First-principles data

* Sc4CNO2 (I4/mmm), (100) surface plane, 11.2 Å film: MS1 (remark: doubtful: it includes the strain energy of another functional's geometry) specific surface energy 1.11 J/m²
* NiCoTi2Si2 (Pmc2_1), (010) surface plane, 13.8 Å film: DFT (r2SCAN) specific surface energy 2.75 J/m²